* amorphous InGaZnO4 (cooled at 270 K/ps), O atom (bonded to 2 In and 1 Ga; 3.18 Å from the defect) at an O vacancy holding two H (charge 0; as two H on metals; the missing O was bonded to 3 Zn; nearest metals Zn at 1.6 Å, Zn at 2.1 Å, Zn at 2.3 Å, Zn at 3.1 Å and In at 3.7 Å): LAK on r²SCAN geometries (remark: such values missed their lab check; a learned potential made the glass) ¹⁷O quadrupolar coupling constant C_Q 4.10 MHz
* amorphous In-Zn oxide (In:Zn = 1:1), O atom (bonded to 3 In; 3.35 Å from the defect) at an O vacancy holding one H (charge -1; as H on metal; the missing O was bonded to 4 In; nearest metals In at 1.9 Å, In at 2.1 Å, In at 2.3 Å, In at 2.6 Å and Zn at 3.1 Å): LAK on r²SCAN geometries (remark: such values missed their lab check; a learned potential made the glass; it may ionize in a larger cell; metals trap two of the electrons, and in HSE06 such forms are almost never as stable as charge +1) ¹⁷O quadrupolar coupling constant C_Q 4.79 MHz
* amorphous In-Ga-Zn-O (In:Ga:Zn = 2:1:1), O atom (bonded to 2 In and 1 Ga at 1.81 to 2.22 Å), melt-quench model no. 4, without defects: HSE06 on r²SCAN geometries (remark: such values missed their lab check; a learned potential made the glass) ¹⁷O quadrupolar coupling constant C_Q 5.05 MHz
* amorphous In-Ga-Zn-O (In:Ga:Zn = 3:1:2), O atom (bonded to 3 In and 1 Ga at 2.00 to 2.45 Å), melt-quench model no. 6, without defects: r²SCAN with semicore states (remark: such values missed their lab check; a learned potential made the glass) ¹⁷O quadrupolar coupling constant C_Q -1.96 MHz
* amorphous In-Ga-Zn oxide (In:Ga:Zn = 1:1:4), O atom (bonded to 2 In and 2 Zn; 3.61 Å from the defect) at interstitial H (charge -1; as a hydroxyl; nearest metals Ga at 2.5 Å, Zn at 2.6 Å, Zn at 2.6 Å, In at 2.6 Å and Zn at 2.7 Å): HSE06 on r²SCAN geometries (remark: such values missed their lab check; a learned potential made the glass; it may ionize in a larger cell; metals trap two of the electrons, and in HSE06 such forms are almost never as stable as charge +1) ¹⁷O quadrupolar coupling constant C_Q 1.96 MHz
* amorphous In-Ga-Zn-O (In:Ga:Zn = 2:3:1), O atom (bonded to 2 Ga and 2 Zn at 1.88 to 2.12 Å), melt-quench model no. 1, without defects: r²SCAN with semicore states (remark: such values missed their lab check; a learned potential made the glass) ¹⁷O quadrupolar coupling constant C_Q -3.06 MHz
* amorphous indium-zinc oxide (1:3 In:Zn), O atom (bonded to 1 In and 3 Zn; 3.75 Å from the defect) at an O vacancy holding two H (charge +2; as one H on metal and a hydroxyl; the missing O was bonded to 1 In and 3 Zn; nearest metals Zn at 2.0 Å, Zn at 2.3 Å, Zn at 2.4 Å, In at 2.4 Å and Zn at 3.2 Å): r2SCAN (remark: such values missed their lab check; a learned potential made the glass) ¹⁷O quadrupolar coupling constant C_Q 2.06 MHz, quadrupolar asymmetry parameter ηQ 0.78
* amorphous In-Ga-Zn oxide (In:Ga:Zn = 1:3:6), O atom (bonded to 2 Ga; 3.35 Å from the defect) at interstitial H (charge -1; as H on metal; nearest metals Ga at 1.6 Å, In at 2.4 Å, Zn at 2.9 Å, Ga at 2.9 Å and Ga at 3.0 Å): r2SCAN (remark: such values missed their lab check; a learned potential made the glass; usually not the lowest form at this charge; the sign means little, as η is near 1) ¹⁷O quadrupolar coupling constant C_Q 5.06 MHz, quadrupolar asymmetry parameter ηQ 0.97